Computed values

nickel ditelluride (space group Pnnm) was studied in LDA, where its E<sub>form</sub> equals -0.12 eV atom⁻¹. Experimentally, NiTe2 (P-3m1) has a formation enthalpy of -21 kcal/mol (298 K).